Computed values

Formula; Symmetry; System; Functional; Remark; Result
Y₂CSe; P6₃/mmc; neutral carbon vacancy defect, pure-element reservoirs, 32-atom supercell; r²SCAN; -; defect formation enthalpy ΔHf 1.77 eV
SrRh₄P₃; P4/mmm; neutral rhodium vacancy defect, periodic cell with 32 atoms; r²SCAN; -; density of states N(E) averaged over approximately EF ± 0.4 eV 0.403 states/eV per atom
TiPd₂Sb; P4/mmm; germanium replacing antimony, site fraction 1/8; HSE06; -; density of states N(E) averaged over approximately EF ± 0.4 eV 0.447 states/eV per atom
zirconium triselenide (ZrSe₃); P2₁/m; tin replacing selenium (site 2 of 3), site fraction 1/24; r²SCAN+D3(BJ); -; substitution energy 0.87 eV
Si₃GeSn₂; P3m1; neutral silicon vacancy defect (site 6 of 6), pure-element reservoirs, 36-atom supercell; r²SCAN+SOC; doubtful: it includes the strain energy of another functional's geometry; defect formation enthalpy ΔHf 1.54 eV
Ca₂AlGeAs; P1̄; neutral arsenic vacancy defect, pure-element reservoirs, 30-atom supercell; PBEsol; -; defect formation enthalpy ΔHf 2.74 eV
orthorhombic copper germanate; -; phosphorus replacing oxygen (3-fold site), site fraction 1/24; r²SCAN+D3(BJ)-ATM; "not the ground state; doubtful: the moment doesn't fit the electron count, so bands are partly filled on this k-mesh"; "net spin magnetisation per cell 6.746 Bohr magnetons; highest spin magnetic moment among all atomic sites 0.718 Bohr magnetons"
TiTa₅Ge₃; R3; -; r²SCAN; -; formation enthalpy 0.03 eV atom⁻¹